{"compound": "CaMg6In4", "space_group": "P-6m2", "method": "DFT-r2SCAN", "reflectance at a wavelength of 450 nm [%]": 76, "reflectance at a wavelength of 550 nm [%]": 72, "reflectance at a wavelength of 633 nm [%]": 69, "reflectance at a wavelength of 650 nm [%]": 68}
{"compound": "cubic NiZnSn", "space_group": "F-43m", "method": "DFT-r2SCAN", "reflectance at a wavelength of 450 nm [%]": 52, "reflectance at a wavelength of 550 nm [%]": 44, "reflectance at a wavelength of 633 nm [%]": 53, "reflectance at a wavelength of 650 nm [%]": 55}
{"compound": "tetragonal CaNiRh2B", "space_group": "P4/mmm", "method": "DFT-r2SCAN", "reflectance at a wavelength of 450 nm [%]": 60, "reflectance at a wavelength of 550 nm [%]": 59, "reflectance at a wavelength of 633 nm [%]": 59, "reflectance at a wavelength of 650 nm [%]": 59}
{"compound": "monoclinic SrPdSi", "space_group": "P21/c", "method": "DFT-r2SCAN", "reflectance at a wavelength of 450 nm [%]": 46, "reflectance at a wavelength of 550 nm [%]": 52, "reflectance at a wavelength of 633 nm [%]": 54, "reflectance at a wavelength of 650 nm [%]": 55}
{"compound": "orthorhombic Ti3PtN", "space_group": "Imma", "method": "DFT-r2SCAN", "reflectance at a wavelength of 450 nm [%]": 44, "reflectance at a wavelength of 550 nm [%]": 48, "reflectance at a wavelength of 633 nm [%]": 51, "reflectance at a wavelength of 650 nm [%]": 51}
{"compound": "orthorhombic Sr2Pd5Zn5", "space_group": "Pmmm", "method": "DFT-r2SCAN", "reflectance at a wavelength of 450 nm [%]": 51, "reflectance at a wavelength of 550 nm [%]": 59, "reflectance at a wavelength of 633 nm [%]": 65, "reflectance at a wavelength of 650 nm [%]": 66}
{"compound": "Y4PtIn", "space_group": "F-43m", "method": "DFT-r2SCAN", "reflectance at a wavelength of 450 nm [%]": 56, "reflectance at a wavelength of 550 nm [%]": 55, "reflectance at a wavelength of 633 nm [%]": 48, "reflectance at a wavelength of 650 nm [%]": 48}
{"compound": "CaNiPdAs2", "space_group": "I-4m2", "method": "DFT-r2SCAN", "reflectance at a wavelength of 450 nm [%]": 47, "reflectance at a wavelength of 550 nm [%]": 43, "reflectance at a wavelength of 633 nm [%]": 46, "reflectance at a wavelength of 650 nm [%]": 46}